Simulation summary

With r²SCAN, we obtain for the (11-21) surface of Pr2Zn6Ge3 in P-62m (ending in half a plane of Zn over Ge) an E$_{vac}$ − E$_{F}$ of 4.41 eV.
Calculations on B2 Co1 Fe1 (1 1 1) in Amm2, No. 38 (terminated by B over Fe) with r²SCAN yield an E$_{vac}$ − E$_{F}$ of 4.98 eV.